MgZnSe2 (101) (space group I-42d, no. 122), top layer a half layer of Se, then Zn, from the bulk band edges; r2SCAN+rVV10; EA 4.41 eV
BiTe2Br4 (space group P-1), (010) surface, ending in Br over BiBr, from the bulk band edges; HSE06 hybrid DFT; EA 5.64 eV
CuBSeS (space group I212121), (110) surface, ending in S over CuB, from the bulk band edges; HSE06 hybrid DFT; EA 3.14 eV
Ca2Sb2O2Se3 (space group C2/m), (110) surface, ending in Se over SbO, from the bulk band edges; r2SCAN meta-GGA; EA 3.81 eV
AuPS4 (101) (space group P-1, no. 2), top layer S, then 2 S, from the bulk band edges; r2SCAN+rVV10; EA 4.81 eV
CaNiP2O7 (space group P-1), (100) surface, ending in O over O and O, from the bulk band edges; r2SCAN+U; EA 3.14 eV
stannite-type CuZn2GaSe4 (001), top layer a half layer of Zn, then 2 Se, from the bulk band edges; HSE06 hybrid DFT; EA 3.69 eV
CuZn3O(PO4)2 (space group C2/m), (11-1) surface, ending in O over O (out of ZnO), Zn (out of ZnO) and P, from the bulk band edges; HSE06 hybrid DFT; EA 4.18 eV
stannite CuZn2InSe4 (110), top layer Se, then 2 Zn, from the bulk band edges; HSE06 hybrid DFT; EA 4.48 eV
beta-Li2TiO3 (space group C2/c), (13-3) surface, ending in Li2TiO3 over Li2TiO3, from the bulk band edges; r2SCAN meta-GGA; EA 2.84 eV
Rb2TiSi3O9 (space group P63/m), (10-10) surface, ending in half a plane of O over O, from the bulk band edges; r2SCAN meta-GGA; EA 2.67 eV
BaMnO(BO3) (space group Pnma), (100) surface, ending in half a plane of O over B, from the bulk band edges; r2SCAN+U; EA 3.58 eV
Sr2NF (100) (space group Fd-3m, no. 227), top layer Sr, then NF, from the bulk band edges; HSE06 hybrid DFT; EA 0.52 eV
ThSe2 (100) (space group Pnma, no. 62), top layer Se, then Se, from the bulk band edges; HSE06 hybrid DFT; EA 5.27 eV
SO3 (001) (space group P21/c, no. 14), top layer O, then O and SO, from the bulk band edges; r2SCAN+rVV10; EA 3.57 eV
NaNiF3 (010) (space group Pnma, no. 62), top layer NaF, then F, from the bulk band edges; HSE06 hybrid DFT; EA 0.99 eV
Ca6Sb3P (10-1) (space group P21/c, no. 14), top layer Ca, then Ca and Ca, from the bulk band edges; r2SCAN+rVV10; EA 2.39 eV
BaAgTeF (101) (space group P4/nmm, no. 129), top layer Te, then AgF, from the bulk band edges; HSE06 hybrid DFT; EA 2.56 eV
InGa2N3 (310) (space group Cmc21, no. 36), top layer InGa2N2, then N, from the bulk band edges; HSE06 hybrid DFT; EA 3.92 eV
Ba3Lu4O9 (10-11) (space group R3, no. 146), top layer 2 O, then Ba, from the bulk band edges; HSE06 hybrid DFT; EA 1.40 eV
orthorhombic FeGaO3 (010) (space group Pna21, no. 33), top layer O, then a half layer of O and Fe, from the bulk band edges; r2SCAN+U; EA 4.82 eV
beta-Mg2P2O7 (space group C2/m), (010) surface, ending in Mg over 2 O, from the bulk band edges; HSE06 hybrid DFT; EA 0.24 eV
AgRhF6 (010) (space group P-1, no. 2), top layer F, then 2 F, from the bulk band edges; r2SCAN meta-GGA; EA 7.98 eV
NaBa2ReO6 (111) (space group Fm-3m, no. 225), top layer a half layer of Na, then Ba, from the bulk band edges; r2SCAN meta-GGA; EA 1.63 eV
ZrSeS2 (101) (space group P21/m, no. 11), top layer S, then Se, from the bulk band edges; HSE06 hybrid DFT; EA 4.40 eV
Ba2MnTaO6 (001) (space group I4/mmm, no. 139), top layer MnTaO4, then O, from the bulk band edges; r2SCAN+U; EA 4.59 eV
Rb2C2O4 (010) (space group Pbam, no. 55), top layer RbO, then C, from the bulk band edges; r2SCAN meta-GGA; EA 1.76 eV
C8H2Mn2O6 (11-20) (space group R-3, no. 148), top layer Mn, then O, from the bulk band edges; r2SCAN+rVV10; EA 3.13 eV
Cd2Zn2Te3Se (space group C2), (11-1) surface, ending in ZnTe over CdTe, from the bulk band edges; HSE06 hybrid DFT; EA 4.02 eV
B-Nb2O5 (111) (space group C2/c, no. 15), top layer O, then O and O, from the bulk band edges; r2SCAN meta-GGA; EA 4.49 eV; vs lab value: Nb2O5 (phase not stated): electron affinity 4.33 eV
Na2MgCl4 (010) (space group Pbam, no. 55), top layer Cl, then Mg, from the bulk band edges; HSE06 hybrid DFT; EA 2.03 eV
Y3Si2O8Cl (space group Pnma), (010) surface, ending in half a plane of YCl over O, from the bulk band edges; r2SCAN meta-GGA; EA 1.15 eV